Relaxed structures from a DFT study of Re on Si's site at the Frank partial of interstitial type in Si (Fd-3m)

They can include metastable forms and reference structures, such as a clean host or a free molecule. Learned potentials proposed many of the starting structures, and made any amorphous part.

The defect in the dipole's cell (ReSi623, charge +1), relaxed in r2SCAN:
624
Lattice="20.0514 -20.3168 -0.0005 20.2121 20.3168 -0.0013 0 0 15.3992" pbc="T T T"
Si 25.362 -12.389 0.014
Si 25.383 -10.043 0.043
Si 18.662 -9.749 0.019
Si 14.129 -9.148 0.013
Si 20.914 -8.999 0.032
Si 14.145 -6.759 0.045
Si 32.294 -3.826 0.015
Si 29.974 4.266 0.005
Si 23.336 5.918 0.047
Si 25.568 6.799 0.024
Si 18.801 9.018 0.031
Si 21.049 9.772 0.011
Si 14.338 12.388 0.023
Si 27.669 -9.515 0.079
Si 27.673 -7.126 0.081
Si 20.947 -6.646 0.062
Si 29.94 -6.557 0.076
Si 23.233 -5.956 0.072
Si 16.382 -5.891 0.062
Si 29.981 -4.153 0.094
Si 23.294 -3.577 0.095
Si 16.396 -3.513 0.107
Si 25.603 -2.88 0.106
Si 11.804 -2.809 0.118
Si 18.678 -2.734 0.107
Si 21.051 2.752 0.099
Si 27.922 2.936 0.095
Si 23.329 3.538 0.085
Si 16.457 3.6 0.121
Si 16.5 5.975 0.085
Si 9.777 6.554 0.12
Si 18.778 6.667 0.063
Si 12.043 7.131 0.103
Si 12.041 9.513 0.082
Si 14.325 10.045 0.051
Si 25.618 -0.458 0.159
Si 18.732 -0.364 0.166
Si 21.013 0.381 0.151
Si 14.169 2.89 0.153
Si 9.755 4.158 0.17
Si 27.846 0.445 0.339
Si 14.179 0.47 0.267
Si 11.914 -0.295 0.424
Si 8.283 -1.335 1.477
Si 31.387 1.427 1.543
Si 5.994 -1.135 1.607
Si 33.621 -1.133 1.684
Si 5.93 1.126 1.667
Si 33.668 1.148 1.695
Si 22.056 18.351 1.748
Si 19.723 -19.148 1.783
Si 6.383 -4.761 1.846
Si 8.502 -3.629 1.844
Si 35.754 -1.945 1.764
Si 3.817 1.956 1.758
Si 37.788 1.982 1.784
Si 22.123 16.009 1.843
Si 19.904 19.156 1.772
Si 24.111 -16.062 1.879
Si 17.556 -15.992 1.863
Si 19.751 -15.201 1.873
Si 26.441 -13.253 1.939
Si 13.105 -13.17 1.889
Si 19.757 -12.869 1.908
Si 15.284 -12.208 1.905
Si 21.992 -12.142 1.922
Si 15.29 -9.854 1.934
Si 10.815 -9.556 1.906
Si 17.519 -9.005 1.948
Si 10.861 -7.179 1.896
Si 33.338 -4.743 1.922
Si 35.627 -4.254 1.888
Si 31.233 3.731 1.882
Si 6.357 4.738 1.9
Si 33.342 4.826 1.867
Si 28.838 7.25 1.92
Si 22.199 9.034 1.938
Si 28.888 9.625 1.907
Si 24.425 9.895 1.919
Si 17.705 12.15 1.92
Si 24.432 12.253 1.887
Si 19.938 12.882 1.899
Si 13.255 13.247 1.947
Si 26.615 13.229 1.872
Si 19.931 15.213 1.864
Si 28.744 -10.443 2.01
Si 22.019 -9.806 1.955
Si 24.295 -9.181 1.971
Si 31.006 -7.502 2.002
Si 24.325 -6.817 1.996
Si 17.538 -6.644 1.981
Si 26.607 -6.205 2.012
Si 12.986 -6.023 1.974
Si 19.803 -5.872 1.99
Si 26.663 -3.798 2.037
Si 12.974 -3.588 2.033
Si 19.842 -3.509 2.022
Si 22.139 -2.781 2.024
Si 15.238 -2.734 2.039
Si 17.605 2.797 2.046
Si 24.494 2.761 2.011
Si 19.894 3.53 2.021
Si 26.737 3.653 2.019
Si 19.923 5.893 1.989
Si 26.723 6.085 1.96
Si 13.11 6.198 2.031
Si 22.184 6.672 1.97
Si 15.39 6.818 2.008
Si 8.694 7.492 2.028
Si 15.413 9.181 1.977
Si 17.687 9.814 1.953
Si 10.96 10.435 2.006
Si 28.959 -3.225 2.08
Si 22.19 -0.406 2.061
Si 17.585 0.421 2.097
Si 24.481 0.361 2.088
Si 10.789 3.151 2.129
Si 13.071 3.792 2.069
Si 29.116 -0.798 2.238
Si 15.314 -0.34 2.162
Si 10.867 0.714 2.426
Si 8.809 -0.066 3.341
Si 30.942 0.172 3.457
Si 5.014 -1.924 3.555
Si 7.13 1.595 3.588
Si 34.641 1.95 3.627
Si 20.726 -18.344 3.718
Si 32.53 -1.574 3.665
Si 2.855 -1.158 3.662
Si 36.785 -1.147 3.687
Si 2.816 1.155 3.687
Si 36.79 1.169 3.703
Si 18.881 18.354 3.698
Si 20.822 -16.002 3.794
Si 23.04 -15.266 3.808
Si 16.471 -15.218 3.796
Si 23.076 -12.951 3.845
Si 16.439 -12.896 3.828
Si 18.651 -12.092 3.838
Si 11.966 -10.215 3.83
Si 9.711 -6.53 3.812
Si 5.178 -4.213 3.763
Si 9.727 -4.14 3.793
Si 32.259 -3.877 3.839
Si 7.437 3.879 3.822
Si 29.993 4.198 3.817
Si 34.516 4.246 3.791
Si 30.002 6.586 3.824
Si 32.137 7.738 3.817
Si 27.74 10.267 3.833
Si 21.052 12.112 3.826
Si 27.786 12.631 3.806
Si 23.262 12.925 3.809
Si 16.615 12.952 3.843
Si 23.222 15.246 3.772
Si 16.646 15.267 3.812
Si 18.857 16.01 3.786
Si 25.357 -12.396 3.865
Si 25.376 -10.053 3.895
Si 18.66 -9.751 3.871
Si 27.661 -9.529 3.932
Si 14.129 -9.153 3.862
Si 20.909 -9.004 3.883
Si 27.664 -7.148 3.938
Si 14.146 -6.762 3.894
Si 20.938 -6.653 3.913
Si 23.22 -5.967 3.923
Si 16.383 -5.892 3.91
Si 23.272 -3.589 3.949
Si 21.052 2.752 3.946
Si 27.941 2.845 3.913
Si 23.33 3.534 3.932
Si 23.336 5.917 3.896
Si 16.5 5.973 3.933
Si 18.778 6.667 3.911
Si 25.564 6.806 3.884
Si 18.802 9.017 3.879
Si 25.581 9.197 3.851
Si 12.041 9.512 3.93
Si 21.049 9.772 3.86
Si 14.325 10.044 3.9
Si 14.339 12.388 3.87
Si 29.935 -6.596 3.952
Si 29.955 -4.212 3.987
Si 16.398 -3.513 3.954
Si 25.564 -2.886 3.96
Si 11.804 -2.809 3.969
Si 18.681 -2.735 3.951
Si 25.622 -0.464 4.025
Si 18.74 -0.364 4.005
Si 21.026 0.379 3.982
Si 14.169 2.889 4.002
Si 16.457 3.599 3.969
Si 9.753 4.157 4.019
Si 9.776 6.554 3.969
Si 12.042 7.131 3.952
Si 27.923 0.308 4.055
Si 14.178 0.469 4.114
Si 11.914 -0.296 4.272
Si 8.275 -1.335 5.33
Si 5.985 -1.135 5.462
Si 5.928 1.126 5.521
Si 33.674 1.157 5.54
Si 31.391 1.382 5.473
Si 19.708 -19.148 5.643
Si 35.826 -1.951 5.634
Si 33.723 -1.105 5.593
Si 3.813 1.952 5.616
Si 37.768 1.979 5.649
Si 22.056 18.352 5.595
Si 19.903 19.158 5.62
Si 24.107 -16.066 5.731
Si 17.553 -15.994 5.718
Si 19.749 -15.205 5.725
Si 13.092 -13.191 5.741
Si 10.863 -7.186 5.745
Si 6.382 -4.759 5.7
Si 35.626 -4.254 5.734
Si 8.501 -3.629 5.696
Si 31.201 3.685 5.734
Si 33.319 4.801 5.725
Si 24.429 12.258 5.739
Si 19.939 12.883 5.748
Si 26.613 13.232 5.727
Si 19.935 15.215 5.714
Si 22.126 16.011 5.693
Si 26.438 -13.258 5.789
Si 19.753 -12.873 5.76
Si 15.273 -12.22 5.757
Si 21.988 -12.146 5.773
Si 15.282 -9.864 5.785
Si 22.014 -9.81 5.805
Si 10.817 -9.565 5.754
Si 24.29 -9.186 5.821
Si 17.511 -9.012 5.799
Si 24.315 -6.823 5.846
Si 17.53 -6.65 5.832
Si 12.987 -6.026 5.823
Si 19.794 -5.878 5.841
Si 33.335 -4.743 5.76
Si 26.75 3.609 5.834
Si 6.353 4.734 5.75
Si 19.921 5.893 5.837
Si 26.731 6.052 5.8
Si 22.182 6.673 5.818
Si 28.848 7.222 5.758
Si 22.197 9.035 5.787
Si 15.415 9.177 5.824
Si 28.895 9.603 5.752
Si 17.688 9.813 5.803
Si 24.422 9.902 5.771
Si 17.708 12.149 5.769
Si 13.255 13.246 5.793
Si 28.742 -10.453 5.861
Si 31.009 -7.527 5.862
Si 26.596 -6.211 5.862
Si 26.638 -3.802 5.88
Si 12.976 -3.591 5.882
Si 19.829 -3.515 5.872
Si 28.917 -3.169 5.913
Si 22.119 -2.787 5.874
Si 15.24 -2.735 5.887
Si 22.163 -0.41 5.908
Si 24.442 0.349 5.922
Si 17.586 0.421 5.939
Si 24.49 2.749 5.855
Si 17.604 2.796 5.894
Si 19.892 3.529 5.868
Si 13.072 3.791 5.918
Si 13.111 6.197 5.88
Si 15.392 6.816 5.856
Si 8.692 7.486 5.879
Si 10.961 10.418 5.861
Si 15.316 -0.341 6.007
Si 10.79 3.151 5.978
Si 28.864 -0.717 6.122
Si 10.871 0.714 6.274
Si 8.814 -0.066 7.189
Si 30.823 0.059 7.291
Si 4.999 -1.921 7.409
Si 7.137 1.596 7.436
Si 32.511 -1.594 7.501
Si 2.836 -1.159 7.522
Si 2.805 1.154 7.543
Si 34.583 1.936 7.517
Si 20.712 -18.347 7.578
Si 20.816 -16.005 7.648
Si 16.461 -15.228 7.65
Si 5.174 -4.209 7.614
Si 9.729 -4.142 7.642
Si 36.823 -1.143 7.559
Si 36.749 1.17 7.57
Si 34.504 4.234 7.647
Si 23.22 15.249 7.626
Si 18.859 16.011 7.635
Si 18.909 18.355 7.561
Si 23.036 -15.268 7.659
Si 23.073 -12.955 7.695
Si 16.43 -12.906 7.68
Si 25.354 -12.4 7.715
Si 18.643 -12.099 7.688
Si 11.963 -10.224 7.681
Si 25.372 -10.058 7.744
Si 18.652 -9.758 7.721
Si 14.124 -9.159 7.713
Si 20.901 -9.012 7.733
Si 14.143 -6.767 7.745
Si 9.712 -6.533 7.66
Si 32.248 -3.89 7.678
Si 7.439 3.879 7.671
Si 29.966 4.169 7.672
Si 23.335 5.916 7.742
Si 29.997 6.563 7.677
Si 25.567 6.799 7.717
Si 32.128 7.727 7.667
Si 18.801 9.017 7.73
Si 25.584 9.19 7.693
Si 21.048 9.772 7.711
Si 14.328 10.039 7.746
Si 27.748 10.252 7.679
Si 21.049 12.114 7.678
Si 14.345 12.38 7.712
Si 27.79 12.619 7.654
Si 23.259 12.927 7.661
Si 16.619 12.951 7.692
Si 16.649 15.265 7.657
Si 27.657 -9.535 7.781
Si 27.654 -7.155 7.785
Si 20.928 -6.661 7.763
Si 29.921 -6.587 7.787
Si 23.206 -5.977 7.773
Si 16.379 -5.896 7.762
Si 29.935 -4.195 7.807
Si 23.249 -3.601 7.798
Si 16.394 -3.516 7.805
Si 25.532 -2.901 7.808
Si 11.806 -2.81 7.818
Si 18.675 -2.737 7.803
Si 21.001 0.378 7.828
Si 21.046 2.751 7.792
Si 27.898 2.825 7.771
Si 23.322 3.535 7.771
Si 16.459 3.599 7.82
Si 16.5 5.975 7.785
Si 9.777 6.552 7.819
Si 18.779 6.666 7.762
Si 12.044 7.125 7.803
Si 12.045 9.503 7.782
Si 25.514 -0.477 7.887
Si 18.725 -0.366 7.853
Si 27.767 0.287 7.939
Si 14.17 2.889 7.852
Si 9.754 4.156 7.869
Si 14.183 0.469 7.963
Si 11.918 -0.296 8.121
Si 8.28 -1.336 9.175
Si 5.991 -1.134 9.306
Si 33.715 -1.126 9.426
Si 5.935 1.127 9.367
Si 33.559 1.13 9.416
Si 31.249 1.288 9.357
Si 19.685 -19.148 9.503
Si 6.383 -4.76 9.546
Si 8.502 -3.629 9.543
Si 35.824 -1.949 9.484
Si 3.822 1.955 9.46
Si 37.737 1.972 9.515
Si 22.121 16.012 9.546
Si 22.04 18.354 9.464
Si 19.883 19.158 9.502
Si 24.11 -16.063 9.579
Si 17.543 -16.001 9.573
Si 19.741 -15.209 9.578
Si 26.44 -13.255 9.639
Si 13.078 -13.21 9.592
Si 19.747 -12.877 9.61
Si 15.262 -12.231 9.607
Si 21.982 -12.152 9.623
Si 15.278 -9.872 9.635
Si 10.815 -9.568 9.604
Si 17.507 -9.017 9.649
Si 10.862 -7.188 9.595
Si 33.347 -4.765 9.588
Si 35.63 -4.254 9.577
Si 31.18 3.62 9.58
Si 6.356 4.736 9.6
Si 33.296 4.777 9.577
Si 26.721 6.065 9.644
Si 28.853 7.206 9.613
Si 22.199 9.033 9.636
Si 28.897 9.591 9.606
Si 24.425 9.894 9.617
Si 17.705 12.15 9.622
Si 24.431 12.252 9.587
Si 19.936 12.885 9.601
Si 13.261 13.232 9.633
Si 26.613 13.231 9.57
Si 19.93 15.218 9.567
Si 28.743 -10.449 9.71
Si 22.007 -9.817 9.655
Si 24.282 -9.196 9.671
Si 31.011 -7.518 9.698
Si 24.301 -6.836 9.696
Si 17.527 -6.655 9.683
Si 26.578 -6.232 9.712
Si 12.986 -6.027 9.673
Si 19.791 -5.882 9.693
Si 26.601 -3.834 9.725
Si 12.975 -3.591 9.733
Si 19.825 -3.518 9.726
Si 28.871 -3.219 9.741
Si 22.114 -2.787 9.729
Si 15.239 -2.735 9.739
Si 17.605 2.796 9.746
Si 24.467 2.756 9.702
Si 19.894 3.528 9.719
Si 26.717 3.636 9.67
Si 19.923 5.892 9.688
Si 13.112 6.195 9.731
Si 22.184 6.67 9.667
Si 15.391 6.82 9.708
Si 8.694 7.488 9.729
Si 15.413 9.184 9.678
Si 17.687 9.814 9.654
Si 10.96 10.423 9.704
Si 22.118 -0.41 9.762
Si 17.588 0.42 9.795
Si 24.371 0.358 9.775
Si 10.791 3.15 9.828
Si 13.073 3.79 9.769
Si 28.732 -0.791 9.885
Si 15.316 -0.341 9.86
Si 10.873 0.714 10.124
Si 8.815 -0.067 11.037
Si 30.685 -0.212 11.125
Si 5.014 -1.924 11.255
Si 32.53 -1.644 11.337
Si 7.139 1.596 11.285
Si 20.73 -18.343 11.414
Si 2.856 -1.158 11.368
Si 2.82 1.155 11.385
Si 36.69 1.167 11.429
Si 34.504 1.924 11.378
Si 18.848 18.361 11.435
Si 20.824 -16.001 11.495
Si 23.043 -15.264 11.508
Si 16.448 -15.234 11.501
Si 16.424 -12.909 11.529
Si 23.078 -12.95 11.544
Si 18.64 -12.1 11.538
Si 11.961 -10.226 11.53
Si 9.711 -6.531 11.507
Si 5.177 -4.213 11.462
Si 9.729 -4.141 11.491
Si 32.278 -3.932 11.51
Si 36.739 -1.148 11.451
Si 7.44 3.88 11.521
Si 29.974 4.122 11.527
Si 34.484 4.226 11.502
Si 30.005 6.536 11.535
Si 32.126 7.723 11.518
Si 25.583 9.189 11.546
Si 27.742 10.261 11.52
Si 21.051 12.112 11.526
Si 27.787 12.626 11.499
Si 23.261 12.924 11.509
Si 16.613 12.955 11.545
Si 23.221 15.246 11.473
Si 16.64 15.27 11.51
Si 18.849 16.014 11.489
Si 25.358 -12.395 11.565
Si 25.377 -10.051 11.594
Si 18.653 -9.758 11.571
Si 27.663 -9.528 11.632
Si 14.123 -9.16 11.562
Si 20.903 -9.009 11.584
Si 27.665 -7.145 11.634
Si 14.143 -6.767 11.595
Si 20.932 -6.658 11.615
Si 29.933 -6.592 11.63
Si 23.212 -5.97 11.624
Si 16.379 -5.896 11.612
Si 29.964 -4.202 11.63
Si 21.046 2.751 11.649
Si 27.872 2.844 11.585
Si 23.323 3.537 11.63
Si 23.335 5.917 11.596
Si 16.5 5.975 11.634
Si 18.779 6.666 11.612
Si 25.567 6.797 11.572
Si 18.802 9.017 11.58
Si 12.043 9.51 11.629
Si 21.049 9.77 11.559
Si 14.324 10.051 11.602
Si 14.336 12.397 11.575
Si 23.26 -3.595 11.653
Si 16.394 -3.516 11.657
Si 25.545 -2.883 11.656
Si 11.805 -2.809 11.668
Si 18.676 -2.737 11.657
Si 25.475 -0.463 11.712
Si 18.726 -0.365 11.716
Si 21.004 0.379 11.698
Si 27.688 0.351 11.694
Si 14.171 2.889 11.703
Si 16.459 3.599 11.67
Si 9.755 4.158 11.719
Si 9.778 6.555 11.669
Si 12.044 7.13 11.651
Si 14.182 0.47 11.815
Si 11.917 -0.295 11.972
Si 8.284 -1.335 13.026
Si 5.994 -1.135 13.157
Si 29.378 -0.457 13.156
Si 5.936 1.127 13.216
Si 19.708 -19.148 13.33
Si 33.546 1.094 13.299
Si 3.824 1.956 13.307
Si 37.766 1.979 13.328
Si 22.057 18.35 13.3
Si 19.905 19.157 13.332
Si 24.112 -16.062 13.429
Si 17.557 -15.994 13.413
Si 19.753 -15.198 13.422
Si 13.081 -13.193 13.445
Si 10.861 -7.182 13.442
Si 6.383 -4.76 13.396
Si 35.618 -4.253 13.433
Si 8.502 -3.629 13.393
Si 35.683 -1.937 13.373
Si 33.514 -1.172 13.392
Si 6.358 4.737 13.449
Si 33.292 4.792 13.432
Si 28.846 7.226 13.447
Si 28.892 9.608 13.444
Si 24.431 12.253 13.437
Si 19.938 12.882 13.448
Si 26.614 13.23 13.42
Si 19.93 15.214 13.413
Si 22.122 16.009 13.393
Si 26.441 -13.254 13.489
Si 19.76 -12.865 13.457
Si 15.266 -12.224 13.457
Si 21.998 -12.133 13.471
Si 15.28 -9.866 13.485
Si 22.029 -9.793 13.504
Si 10.814 -9.562 13.45
Si 24.311 -9.16 13.52
Si 17.51 -9.012 13.499
Si 24.35 -6.785 13.543
Si 17.531 -6.651 13.533
Si 12.986 -6.024 13.522
Si 19.795 -5.877 13.543
Si 33.33 -4.732 13.476
Si 29.053 -3.07 13.544
Si 26.739 3.62 13.53
Si 31.167 3.662 13.483
Si 19.922 5.893 13.539
Si 26.728 6.062 13.501
Si 22.183 6.672 13.519
Si 22.198 9.034 13.487
Si 15.413 9.183 13.526
Si 17.687 9.815 13.503
Si 24.424 9.896 13.468
Si 17.705 12.151 13.47
Si 13.251 13.254 13.506
Si 28.744 -10.447 13.561
Si 31.006 -7.514 13.552
Si 26.644 -6.153 13.556
Si 26.728 -3.713 13.561
Si 12.975 -3.589 13.582
Si 19.832 -3.514 13.577
Si 22.124 -2.785 13.582
Si 15.238 -2.734 13.589
Si 22.15 -0.409 13.631
Si 24.419 0.365 13.645
Si 17.604 2.797 13.597
Si 24.482 2.76 13.561
Si 19.893 3.529 13.573
Si 13.073 3.792 13.619
Si 13.111 6.199 13.581
Si 15.392 6.819 13.557
Si 8.695 7.489 13.579
Si 10.961 10.426 13.555
Si 15.314 -0.34 13.713
Si 17.584 0.421 13.65
Si 10.791 3.152 13.678
Si 31.302 1.326 13.821
Si 10.872 0.715 13.974
Si 8.815 -0.066 14.888
Si 5.013 -1.923 15.104
Si 7.137 1.596 15.136
Si 2.854 -1.158 15.213
Si 2.818 1.155 15.23
Si 34.626 1.925 15.181
Si 20.729 -18.34 15.256
Si 20.825 -15.998 15.343
Si 16.467 -15.224 15.341
Si 5.177 -4.212 15.312
Si 9.729 -4.141 15.341
Si 32.132 -1.467 15.289
Si 36.787 -1.156 15.252
Si 36.788 1.159 15.253
Si 34.514 4.226 15.33
Si 27.788 12.625 15.349
Si 23.221 15.245 15.322
Si 18.852 16.006 15.336
Si 18.883 18.349 15.254
Si 23.044 -15.26 15.356
Si 16.437 -12.9 15.375
Si 23.081 -12.945 15.393
Si 18.651 -12.092 15.385
Si 11.966 -10.203 15.38
Si 9.711 -6.532 15.358
Re 30.148 -0.003 15.382
Si 7.44 3.88 15.371
Si 29.994 6.635 15.385
Si 32.138 7.756 15.371
Si 25.584 9.191 15.395
Si 27.744 10.259 15.371
Si 21.05 12.112 15.376
Si 23.262 12.924 15.359
Si 16.614 12.953 15.393
Si 16.638 15.268 15.359
